{"compound": "(10-10)-oriented Cd3 S1 Se2 surface", "space_group": "P-3m1", "system": "13.6-Å-thick slab", "method": "optB88-vdW", "ionization potential (IP) [eV]": 4.63}
{"compound": "Ga2 Se1 Te1", "space_group": "P3m1", "system": "nanosheet, number of layers: 3", "method": "PBE+D3(BJ)", "remark": "doubtful", "ionization potential (IP) [eV]": 5.42}
{"compound": "(10-10)-oriented β-Nb2N surface", "system": "18.2-Å-thick slab", "method": "DFT (PBEsol)", "average nearest-neighbor distance ⟨d_NN⟩ [Å]": 2.119, "height difference between the highest and lowest nuclei in the film [Å]": 16.70, "separation of the closest pair of atoms [Å]": 1.999}
{"compound": "yttrium aluminum gallium oxide Y2AlGaO6", "space_group": "R-3", "method": "DFT (PBEsol)", "volume [Å³/atom]": 10.5}
{"compound": "nickel silicide NiSi2", "space_group": "I4/mcm", "system": "neutral carbon in an interstitial position (C_i), +0.8% biaxial strain in the (001) plane, 24-atom supercell", "method": "DFT (PBEsol)", "electronic density of states near the Fermi level (within about 0.4 eV) [states/eV per atom]": 0.312}
{"compound": "BaNiSe2", "space_group": "R-3m", "method": "DFT (PBE)", "highest spin magnetic moment among all atomic sites [μB]": 1.205}
{"compound": "(110)-oriented beta-CoAl surface", "system": "6.0-Å-thick slab", "method": "DFT (PBE)", "surface formation energy [J/m²]": 2.18}
{"compound": "NiAl2", "space_group": "Immm", "system": "(001) surface, 16.0 Å film", "method": "DFT (r2SCAN)", "calculated VBM–CBM gap [eV]": 0.00}